Relaxed structures from a DFT study of interstitial O near the interface of monoclinic HfO2(001) on amorphous SiO2

They can include metastable forms and reference structures, such as a clean host or a free molecule. Learned potentials proposed many of the starting structures, and made any amorphous part.

A periodic cell (Hf50O179Si39, charge -2), relaxed in HSE06:
268
Lattice="11.4649 0 0 0.1224 11.5557 0 0 0 26.6217" pbc="T T T"
O 0.507 4.103 0.046
O 10.473 1.863 0.098
O 2.852 8.658 0.093
O 7.917 8.86 0.091
O 3.429 11.339 0.076
O 1.147 6.752 0.201
O 6.144 4.165 0.289
O 2.753 2.316 0.496
O 9.63 5.319 0.524
O 0.566 9.335 0.504
O 7.435 0.287 0.608
Hf 5.668 11.435 0.682
O 5.415 7.035 0.774
Hf 3.505 6.8 0.982
Hf 9.973 9.047 0.972
Hf 0.76 2.259 1.222
Hf 7.737 4.517 1.239
Hf 9.101 0.823 1.408
Hf 4.716 3.212 1.383
Hf 0.113 5.609 1.59
Hf 2.392 10.126 1.555
O 3.601 4.908 1.74
Hf 6.796 8.015 1.67
O 1.177 0.343 1.759
O 8.302 2.722 1.798
O 5.834 9.757 1.864
O 10.612 7.382 1.981
O 5.458 1.469 2.338
O 7.729 6.197 2.443
O 10.111 10.721 2.381
O 0.898 3.802 2.534
O 3.276 8.39 2.562
O 10.803 1.775 2.722
O 8.598 8.703 2.682
O 6.29 4.044 2.809
O 1.692 6.303 2.784
O 3.849 10.995 2.762
O 3.546 2.884 3.218
O 10.32 5.151 3.218
O 8.135 0.601 3.271
O 1.239 9.774 3.259
O 5.891 7.624 3.488
Hf 0.204 0.04 3.652
Hf 7.142 2.334 3.696
Hf 2.614 4.645 3.692
Hf 9.478 7.01 3.698
Hf 4.831 9.388 3.747
Hf 3.965 1.083 4.033
Hf 1.766 7.963 4.135
Hf 8.651 10.332 4.094
Hf 10.848 3.386 4.164
Hf 6.307 5.719 4.177
O 1.929 0.834 4.378
O 4.313 5.428 4.444
O 6.641 10.089 4.426
O 8.847 3.075 4.497
O 11.22 7.596 4.53
O 5.861 1.359 5.019
O 10.538 10.592 5.019
O 1.305 3.675 5.083
O 8.214 5.974 5.096
O 3.645 8.291 5.143
O 11.149 1.506 5.308
O 8.937 8.432 5.297
O 4.372 10.765 5.327
O 6.606 3.82 5.374
O 2.064 6.115 5.377
O 3.598 2.069 5.892
O 10.494 4.428 5.933
O 1.363 8.999 5.9
O 8.276 11.329 5.911
O 5.944 6.611 6.027
Hf 1.591 1.775 6.275
Hf 10.833 8.68 6.307
Hf 6.271 11.005 6.298
Hf 8.475 4.104 6.363
Hf 3.92 6.391 6.37
Hf 9.892 0.472 6.723
Hf 5.321 2.79 6.733
Hf 0.773 5.106 6.786
Hf 7.69 7.393 6.775
Hf 3.106 9.688 6.751
O 6.684 9.155 7.043
O 2.125 11.473 6.988
O 8.984 2.299 7.127
O 4.359 4.562 7.102
O 11.334 6.915 7.195
O 6.22 1.084 7.647
O 10.886 10.323 7.602
O 1.656 3.385 7.681
O 8.579 5.703 7.749
O 4.001 7.982 7.74
O 0.108 1.337 7.9
O 9.335 8.26 7.89
O 4.784 10.562 7.91
O 7.024 3.669 7.992
O 2.449 5.935 8
O 8.851 0.16 8.511
O 4.306 2.48 8.537
O 2.029 9.349 8.504
O 11.152 4.747 8.572
O 6.678 7.085 8.642
Hf 7.906 1.93 8.929
Hf 5.655 8.849 8.93
Hf 1.109 11.167 8.851
Hf 3.335 4.25 8.972
Hf 10.238 6.596 9.011
Hf 4.732 0.643 9.325
Hf 0.178 2.945 9.343
Hf 9.374 9.848 9.338
Hf 7.101 5.281 9.485
Hf 2.493 7.564 9.474
O 2.717 0.354 9.597
O 7.378 9.589 9.664
O 5.102 4.939 9.81
O 9.654 2.446 9.901
O 0.548 7.083 9.903
O 6.638 0.916 10.249
O 11.256 10.247 10.152
O 2.022 3.246 10.272
O 9.013 5.449 10.391
O 4.46 7.783 10.366
O 9.767 8.072 10.426
O 0.491 1.094 10.463
O 5.135 10.265 10.495
O 7.374 3.356 10.558
O 2.859 5.641 10.613
O 4.362 1.628 11.088
O 2.121 8.747 11.1
O 11.246 3.897 11.21
O 8.966 10.905 11.166
Hf 2.328 1.227 11.533
Hf 9.215 3.729 11.543
O 6.728 6.103 11.473
Hf 4.729 5.917 11.628
Hf 11.535 8.353 11.627
Hf 7.034 10.406 11.615
Hf 10.592 0.21 11.712
Hf 6.188 2.195 11.907
Hf 3.876 9.418 11.911
Hf 1.512 4.591 12.034
O 2.963 11.081 12.18
O 7.526 8.709 12.371
O 5.072 3.946 12.479
O 1.325 6.73 12.59
Hf 8.493 7.026 12.612
O 11.321 10.14 12.641
O 9.54 1.648 12.748
O 2.605 2.9 12.775
O 6.708 0.504 12.902
O 3.931 7.582 12.93
O 10.29 7.632 12.935
O 0.694 0.709 13.045
O 7.718 3.135 13.135
O 9.602 5.038 13.108
O 5.366 10.244 13.117
O 3.246 5.297 13.24
Si 4.012 3.222 13.527
O 4.886 1.786 13.603
Si 2.636 6.779 13.55
O 0.598 4.399 13.767
Si 5.28 0.11 14.007
O 1.653 9.485 14.029
Si 0.697 10.923 14.049
Si 8.77 2.288 14.072
Si 10.592 4.545 14.34
O 8.046 6.804 14.52
O 3.933 11.435 14.729
O 9.924 3.145 14.79
O 10.716 10.736 14.893
O 3.854 3.586 15.063
O 2.339 7.217 15.075
O 1.362 0.023 15.407
O 6.113 0.092 15.419
O 8.099 1.612 15.368
Si 1.795 8.705 15.452
O 10.687 5.352 15.733
Si 8.269 7.469 15.949
O 9.164 8.812 15.862
Si 2.938 11.137 15.917
O 0.341 8.682 16.147
Si 10.508 9.67 16.069
Si 6.791 1.267 16.254
O 2.87 9.54 16.321
O 5.869 2.605 16.479
Si 4.526 3.515 16.508
O 6.812 7.8 16.536
O 4.779 5.066 16.895
O 8.918 6.519 17.117
Si 10.292 5.699 17.243
O 3.251 0.334 17.284
O 3.408 2.95 17.526
O 10.386 10.435 17.487
O 7.133 0.712 17.746
O 4.553 7.629 17.704
O 11.499 6.591 17.85
Si 6.041 8.273 17.841
O 6.232 9.86 17.938
Si 4.17 6.078 17.995
O 2.581 5.93 18.171
Si 2.996 1.576 18.252
O 10.127 4.492 18.351
O 1.455 1.609 18.73
Si 7.042 11.004 18.74
Si 1.209 6.327 18.91
Si 10.118 10.558 19.051
O 6.616 7.686 19.255
O 8.509 10.572 19.305
O 4.921 5.65 19.365
O 3.972 1.458 19.525
O 10.71 0.34 19.604
Si 10.778 4.304 19.84
O 1.448 7.665 19.762
Si 0.407 1.402 19.94
O 0.702 5.139 19.891
O 10.823 9.328 19.855
O 6.068 11.295 20.003
Si 6.116 6.424 20.112
O 11.099 2.78 20.205
O 7.369 5.448 20.359
Si 0.771 8.898 20.517
O 1.868 10.099 20.494
Si 4.839 0.714 20.642
O 9.79 4.823 21.019
O 1.25 0.957 21.27
O 5.754 1.797 21.404
Si 8.306 4.997 21.59
O 5.479 6.851 21.55
Si 2.262 11.198 21.628
O 3.861 11.511 21.595
O 5.185 4.236 22.016
O 0.518 8.502 22.071
O 7.701 3.582 22.166
Si 6.187 3.01 22.344
Si 5.012 5.73 22.613
O 8.265 6.175 22.727
O 3.516 5.876 23.135
O 1.776 10.568 23.062
Si 0.75 9.338 23.428
O 5.99 2.43 23.851
O 5.973 5.843 23.908
Si 7.366 6.617 24.016
O 10.793 9.861 23.959
O 7.09 8.183 24.25
O 10.093 0.731 24.328
O 11.213 3.002 24.412
O 1.677 4.697 24.355
O 8.276 10.41 24.47
O 3.479 1.441 24.576
Si 3.185 5.192 24.575
O 1.31 8.391 24.603
O 10.678 5.514 24.754
Si 9.792 10.789 24.797
Si 4.76 2.43 24.878
O 4.112 3.897 24.897
Si 0.303 4.376 25.064
Si 11.066 1.631 25.205
O 8.122 6.053 25.335
Si 7.256 9.436 25.285
O 1.097 1.081 25.659
O 3.416 6.211 25.741
O 5.934 10.235 25.695
Si 9.671 6.238 25.784
Si 2.729 1.106 25.976
O 10.121 7.746 25.993
Si 1.355 8.232 26.203
O 5.178 1.846 26.346
O 9.949 10.788 26.409

A periodic cell (Hf100O357Si78, charge +2, net moment 2 μB), relaxed in HSE06:
535
Lattice="11.5873 11.5557 0 -11.3424 11.5557 0 0 0 26.6217" pbc="T T T"
O 0.543 4.083 0.05
O -0.965 1.839 0.106
O 2.887 8.647 0.089
O -3.524 8.831 0.098
O 7.948 8.854 0.117
O -8.013 11.323 0.091
O 3.453 11.322 0.101
O -0.847 13.38 0.103
O 0.639 15.632 0.057
O 3.004 20.195 0.095
O 1.204 6.733 0.221
O 1.297 18.291 0.217
O -5.207 15.707 0.304
O 6.277 15.702 0.313
O -1.817 5.291 0.532
O 0.596 9.304 0.516
O 2.905 13.85 0.518
O -8.557 13.853 0.511
O -1.699 16.851 0.549
O 0.716 20.864 0.506
O -3.886 11.815 0.616
O 7.583 11.82 0.626
O 5.478 7.019 0.747
Hf -5.774 11.403 0.656
Hf 5.695 11.409 0.667
O -6.014 7.01 0.768
Hf 3.568 6.786 0.914
Hf -1.466 9.016 0.964
Hf 3.663 18.336 0.959
Hf -1.338 20.577 0.97
Hf 0.788 2.235 1.217
Hf -3.707 4.491 1.245
Hf 0.905 13.791 1.216
Hf -3.602 16.056 1.234
Hf -2.221 12.353 1.398
Hf 9.251 12.352 1.406
Hf -6.63 14.749 1.379
Hf 4.844 14.748 1.389
Hf -9.061 10.101 1.546
Hf 0.134 5.587 1.582
Hf 2.408 10.099 1.552
Hf 0.249 17.145 1.585
Hf -4.647 7.998 1.666
Hf 6.828 8.005 1.677
O 3.608 4.916 1.756
O -10.149 11.873 1.781
O 1.314 11.87 1.781
O 8.434 14.247 1.825
O -3.042 14.253 1.807
O 3.735 16.455 1.768
O -5.62 9.734 1.88
O 5.847 9.738 1.891
O -0.835 7.353 2.004
O -0.71 18.918 2.013
O -1.34 10.699 2.397
O 10.127 10.699 2.404
O -5.876 13.015 2.362
O 5.594 13.011 2.373
O 0.907 3.778 2.543
O -3.72 6.173 2.46
O 1.03 15.336 2.543
O -3.598 17.73 2.465
O -8.184 8.363 2.571
O 3.283 8.354 2.569
O -0.641 1.75 2.743
O -2.85 8.676 2.707
O 8.617 8.677 2.728
O -0.524 13.31 2.734
O 1.656 6.271 2.846
O -7.616 10.966 2.786
O 3.848 10.963 2.797
O -5.044 15.589 2.821
O 6.427 15.582 2.83
O 1.801 17.832 2.825
O -1.141 5.117 3.235
O -7.807 14.413 3.22
O 3.664 14.41 3.234
O -1.01 16.683 3.241
O 1.249 9.741 3.279
O -3.2 12.124 3.28
O 8.266 12.118 3.291
O 1.365 21.296 3.269
O -5.573 7.589 3.493
O 5.888 7.589 3.491
Hf -11.13 11.556 3.648
Hf 0.334 11.56 3.642
Hf 2.624 4.626 3.684
Hf -1.975 6.972 3.693
Hf -6.633 9.352 3.738
Hf 4.834 9.352 3.744
Hf 7.262 13.848 3.683
Hf -4.199 13.856 3.67
Hf 2.741 16.175 3.691
Hf -1.847 18.531 3.707
Hf -7.371 12.614 4.015
Hf 4.088 12.611 4.029
Hf -0.608 3.356 4.15
Hf 1.766 7.936 4.126
Hf -2.804 10.307 4.082
Hf 8.664 10.307 4.099
Hf -0.487 14.915 4.147
Hf 1.887 19.492 4.126
Hf -5.154 5.695 4.167
Hf -5.025 17.254 4.165
O -9.407 12.351 4.411
O 2.052 12.355 4.411
O -2.608 3.034 4.52
O 4.321 5.402 4.481
O -4.815 10.044 4.451
O 6.652 10.039 4.468
O -2.492 14.605 4.505
O 4.439 16.954 4.481
O -0.245 7.573 4.561
O -0.119 19.123 4.575
O -0.924 10.552 5.044
O -5.482 12.88 5.033
O 5.98 12.873 5.045
O 1.305 3.644 5.102
O -3.252 5.933 5.116
O 10.539 10.562 5.052
O 1.421 15.196 5.104
O -3.13 17.496 5.12
O -7.827 8.256 5.159
O 3.64 8.254 5.166
O -0.311 1.471 5.349
O -2.526 8.39 5.349
O -7.091 10.727 5.348
O -0.198 13.028 5.33
O 2.068 6.076 5.426
O 4.373 10.72 5.359
O -4.743 15.343 5.381
O 6.725 15.335 5.391
O 2.182 17.637 5.417
O -2.393 19.948 5.382
O 1.364 8.963 5.942
O -3.187 11.306 5.918
O 8.279 11.308 5.942
O -7.747 13.614 5.892
O 3.713 13.599 5.909
O 1.482 20.539 5.92
O -0.963 4.383 5.968
O -0.85 15.946 5.958
O -5.513 6.595 6.05
O 5.957 6.603 6.053
Hf 1.601 1.742 6.268
Hf -2.983 4.058 6.333
Hf -0.623 8.642 6.311
Hf -5.185 10.971 6.28
Hf 6.278 10.971 6.295
Hf 1.709 13.304 6.272
Hf -2.863 15.627 6.332
Hf -0.492 20.188 6.339
Hf 3.935 6.376 6.363
Hf 4.045 17.916 6.367
Hf -8.362 9.662 6.734
Hf 3.106 9.666 6.745
Hf -1.447 11.996 6.692
Hf 10.019 11.986 6.71
Hf -6.02 14.308 6.696
Hf 5.434 14.308 6.713
Hf 0.787 5.056 6.767
Hf -3.771 7.357 6.766
Hf 0.885 16.632 6.781
Hf -3.645 18.917 6.789
O 2.117 11.444 7.034
O -9.339 11.455 7.046
O 4.366 4.541 7.138
O -4.758 9.13 7.094
O 6.708 9.131 7.111
O -2.387 13.806 7.131
O 4.477 16.088 7.136
O -0.148 6.849 7.211
O 9.105 13.81 7.164
O -0.036 18.423 7.243
O -0.596 10.3 7.636
O 1.652 3.357 7.716
O -5.144 12.616 7.659
O 6.342 12.615 7.674
O 1.762 14.921 7.713
O -0.47 21.851 7.65
O -2.893 5.657 7.765
O -7.471 7.968 7.763
O 3.995 7.965 7.776
O -2.781 17.222 7.773
O -6.686 10.529 7.931
O 4.782 10.53 7.939
O 0.213 12.863 7.941
O 0.1 1.315 7.971
O -2.105 8.21 7.985
O -4.334 15.194 7.99
O 7.136 15.179 7.998
O 2.564 17.48 8.039
O -1.993 19.762 8.046
O 2.449 5.921 8.052
O -2.531 11.659 8.508
O -7.078 13.987 8.524
O 4.4 13.989 8.54
O 2.124 20.865 8.509
O 2.031 9.324 8.557
O 8.974 11.672 8.554
O -0.198 16.274 8.62
O -0.304 4.701 8.652
O -4.798 7.039 8.672
O 6.66 7.044 8.694
Hf 3.34 4.208 8.932
Hf -5.809 8.81 8.92
Hf 5.665 8.816 8.941
Hf -10.383 11.113 8.869
Hf 1.081 11.136 8.86
Hf -3.447 13.445 8.893
Hf 8.033 13.441 8.915
Hf -1.217 6.512 8.979
Hf 3.419 15.755 8.957
Hf -1.118 18.078 9.068
Hf -2.085 9.865 9.306
Hf -6.649 12.155 9.278
Hf 4.822 12.16 9.285
Hf 0.144 2.87 9.365
Hf -4.405 5.197 9.403
Hf 2.487 7.56 9.439
Hf 9.376 9.842 9.366
Hf 0.264 14.461 9.367
Hf -4.244 16.767 9.421
Hf 2.597 19.114 9.442
O 2.819 11.852 9.641
O -4.068 9.522 9.72
O 7.385 9.565 9.727
O -8.649 11.815 9.675
O 5.194 16.436 9.842
O -1.822 2.529 9.928
O 0.512 7.11 9.912
O -1.724 14.002 9.87
O -6.262 16.469 9.871
O 0.641 18.667 9.928
O -0.207 10.119 10.185
O -0.09 21.715 10.21
O 1.981 3.237 10.309
O -4.772 12.394 10.259
O 6.709 12.417 10.265
O 2.125 14.728 10.308
O -2.526 5.458 10.419
O -7.056 7.737 10.383
O 4.417 7.737 10.411
O -2.4 16.943 10.401
O -6.325 10.221 10.506
O 5.122 10.218 10.527
O 0.574 12.548 10.537
O -4.032 14.855 10.529
O 0.454 1.026 10.564
O 2.825 5.603 10.65
O -1.788 7.956 10.616
O 7.466 14.874 10.561
O 2.938 17.147 10.634
O -1.652 19.478 10.748
O -2.494 10.931 11.126
O -7.05 13.207 11.054
O 4.439 13.165 11.081
O 2.229 20.379 11.117
O 2.091 8.696 11.205
O 8.962 10.952 11.16
O -0.11 15.429 11.252
O -4.797 6.132 11.438
O -0.219 3.955 11.492
Hf -9.024 12.724 11.54
Hf 2.436 12.762 11.515
Hf 4.732 5.915 11.645
Hf -4.406 10.455 11.583
Hf 7.051 10.458 11.604
Hf -2.143 15.193 11.585
Hf 4.784 17.464 11.607
O -4.642 17.674 11.551
Hf -2.271 3.656 11.653
Hf 0.111 8.263 11.688
Hf 0.238 19.788 11.728
Hf -0.715 11.55 11.817
Hf 10.751 11.522 11.842
Hf -5.23 13.756 11.793
Hf 6.241 13.759 11.806
Hf 1.625 4.576 11.914
Hf -7.606 9.43 11.893
Hf 3.866 9.425 11.929
Hf -3.042 7.067 11.961
Hf 1.653 16.134 12.04
O -8.421 11.116 12.347
O 2.97 11.077 12.264
O -3.969 8.705 12.355
O 7.485 8.75 12.368
Hf -2.925 18.595 12.406
O -6.375 15.421 12.516
O 5.13 15.414 12.497
O 1.581 18.403 12.579
O 1.238 6.638 12.688
O -0.422 9.85 12.678
O -0.333 21.381 12.713
O 2.494 2.877 12.843
O -1.718 13.205 12.783
O 9.756 13.223 12.811
O 2.659 14.436 12.846
O -4.145 12.224 12.86
O 7.314 12.232 12.89
O 3.885 7.589 12.986
O -7.464 7.672 12.995
O -3.748 14.622 13.036
O -2.287 5.127 13.092
O -1.198 7.27 13.138
O -5.989 10.487 13.073
O 5.427 10.499 13.094
O -10.632 12.171 13.144
O 0.82 12.204 13.143
O 7.754 14.634 13.066
O -2.013 16.498 13.099
O -0.856 18.61 13.188
O 3.13 5.282 13.332
O 3.395 16.916 13.273
Si 2.595 6.792 13.61
O -6.59 13.135 13.576
O 4.896 13.157 13.603
Si -3.103 13.257 13.634
Si -7.384 14.638 13.552
Si 4.106 14.672 13.553
Si 2.831 18.409 13.6
Si 8.365 13.247 13.662
O 0.573 16.312 13.66
Si -0.772 17.12 13.961
Si -1.705 6.132 14.209
Si -6.306 11.589 14.221
Si 5.145 11.611 14.243
O 1.575 9.793 14.27
O 1.732 21.331 14.261
O -3.243 18.512 14.381
Si -10.622 11.237 14.459
Si 0.817 11.269 14.451
O -3.072 6.845 14.75
O 0.279 2.972 15.049
O -0.703 11.02 15.022
O 2.214 7.37 15.067
O -7.522 11.006 15.062
O 10.802 11.008 15.054
O 3.889 11.064 15.05
O -7.508 14.988 15.078
O 4.01 15.068 15.069
O 2.425 18.929 15.076
O -3.14 13.227 15.255
O 8.309 13.224 15.281
O -5.202 11.81 15.363
O 6.245 11.794 15.395
O -0.909 5.531 15.484
Si 1.746 20.328 15.55
Si 1.587 8.788 15.553
O 8.98 9.12 15.61
O -0.94 16.916 15.561
O -9.802 11.919 15.7
O 1.606 11.924 15.724
O -2.518 9.201 15.829
Si -3.091 19.222 15.804
O 0.039 8.673 16.002
O 0.203 20.204 15.985
Si -0.968 21.339 16.042
O 0.709 3.207 16.133
Si -3.094 7.719 16.123
Si -1.072 9.869 16.1
Si -4.45 12.941 16.22
Si -8.536 11.094 16.299
Si 2.889 11.109 16.302
Si 7 12.927 16.251
O 6.789 7.85 16.437
O -5.34 14.295 16.404
O 6.11 14.28 16.442
Si -6.744 15.114 16.487
Si 4.715 15.12 16.511
O -4.59 7.729 16.63
O 4.739 5.146 16.714
O -8.983 9.57 16.677
O 2.469 9.569 16.668
O 4.908 16.691 16.808
O -2.292 18.439 17.003
Si -0.986 5.86 17.121
Si -1.071 17.39 17.104
O -2.172 6.955 17.218
O 0.434 6.481 17.53
O 10.287 10.376 17.522
O -7.895 11.863 17.549
O 3.639 14.496 17.527
O -1.041 10.511 17.555
O 3.533 11.858 17.558
O -7.776 14.507 17.553
O 0.301 18.108 17.568
O -6.883 7.707 17.651
O 4.628 7.675 17.711
O -4.135 12.334 17.681
O 7.329 12.329 17.709
Si 6.129 8.312 17.819
O -5.139 9.909 17.846
Si -5.402 8.329 17.885
O 6.346 9.9 17.887
Si 4.335 17.701 17.943
Si 4.319 6.099 17.96
O 2.758 17.55 18.117
O -1.264 4.656 18.193
O -1.299 16.252 18.278
O 2.785 5.911 18.354
Si -8.221 13.212 18.393
Si 3.202 13.213 18.391
O 1.55 1.665 18.725
Si -4.407 11.081 18.701
Si 7.059 11.078 18.736
O 1.634 13.2 18.739
Si 1.349 17.942 18.777
Si 1.344 6.363 18.866
Si -1.346 10.634 19.128
Si 10.102 10.616 19.096
O 5.238 5.559 19.164
O 6.736 7.714 19.209
O -4.881 7.785 19.322
O -2.961 10.665 19.316
O 5.104 17.249 19.283
O 8.503 10.704 19.379
O 10.885 11.964 19.499
O 1.404 7.769 19.623
O -0.614 11.964 19.64
O 1.491 19.306 19.606
Si -0.676 4.389 19.727
O -7.312 13.24 19.705
O 4.123 13.246 19.695
Si -0.58 15.961 19.739
O 0.686 5.255 19.831
O 0.816 16.777 19.753
Si 0.445 1.464 19.896
O -0.677 9.382 19.911
O -5.463 11.359 19.882
O 5.982 11.368 19.898
Si 0.548 13.038 19.937
O -0.549 20.966 19.927
O -0.336 2.859 20.042
O -0.245 14.423 20.031
Si 6.265 6.419 20.052
Si -5.349 6.463 20.123
O -4.091 5.495 20.337
O -3.822 17.051 20.381
Si 0.771 8.945 20.505
O -9.594 10.135 20.471
O 1.834 10.174 20.478
Si 0.893 20.491 20.499
Si -6.462 12.317 20.709
Si 4.973 12.326 20.706
O -1.686 4.856 20.895
O -1.46 16.414 21.02
O -10.095 12.553 21.242
O 1.374 12.597 21.279
O 5.473 6.787 21.427
O -6.026 6.825 21.548
O -5.434 13.254 21.514
O 5.983 13.273 21.515
Si -3.139 5.018 21.552
Si -9.208 11.228 21.616
Si 2.238 11.254 21.633
O -7.601 11.53 21.587
O 3.845 11.538 21.593
Si -2.93 16.569 21.631
O 0.588 8.484 22.049
O -6.074 15.729 21.966
O 5.346 15.747 21.999
O 0.707 20.038 22.046
O 7.874 15.154 22.139
O -3.547 15.151 22.188
Si -5.048 14.546 22.38
Si 6.378 14.558 22.38
Si 5.057 5.679 22.53
Si 5.148 17.236 22.609
O -3.162 6.179 22.703
O -2.984 17.735 22.774
O -9.7 10.59 23.042
O 3.563 5.798 23.069
O 1.748 10.599 23.054
O 3.655 17.363 23.135
Si 0.77 9.325 23.416
Si 0.898 20.88 23.411
O -5.33 17.388 23.825
O -5.455 5.802 23.883
O -0.671 9.8 23.947
O -5.273 14.021 23.904
O 6.182 14.033 23.909
Si -4.069 6.588 24
Si -3.943 18.151 24.026
O -0.533 21.373 23.952
O -4.354 8.151 24.251
O 7.12 8.157 24.276
O -1.203 12.239 24.327
O 10.261 12.254 24.333
O -0.212 2.98 24.416
O 1.714 4.689 24.352
O -0.118 14.528 24.419
O 1.811 16.225 24.375
Si 3.231 5.17 24.533
O -3.172 10.388 24.48
O 8.302 10.395 24.489
O 1.343 8.39 24.601
O -7.81 12.981 24.584
O 3.657 12.972 24.593
Si 3.321 16.71 24.583
O 1.466 19.942 24.596
O -0.75 5.49 24.761
Si -1.648 10.748 24.791
Si 9.826 10.76 24.797
O -0.662 17.037 24.771
Si -6.532 13.98 24.891
Si 4.929 13.977 24.903
O -7.201 15.436 24.918
O 4.247 15.427 24.951
Si 0.345 4.355 25.061
Si 0.433 15.902 25.07
Si -0.366 1.611 25.208
Si -0.249 13.154 25.205
O -3.313 6.021 25.32
Si -4.184 9.401 25.28
Si 7.29 9.415 25.295
O -3.227 17.573 25.37
O 3.47 6.22 25.68
O -5.51 10.194 25.703
O 5.961 10.205 25.711
O -10.209 12.632 25.684
O 1.254 12.632 25.681
O 3.558 17.754 25.731
Si -1.772 6.202 25.781
Si -1.67 17.758 25.797
O -1.31 7.707 26.015
Si -8.573 12.649 25.976
Si 2.889 12.646 25.984
O -1.209 19.264 26.019
Si 1.388 8.212 26.197
Si 1.508 19.766 26.193
O -1.491 10.751 26.411
O 9.982 10.763 26.418
O -6.136 13.378 26.365
O 5.333 13.377 26.375
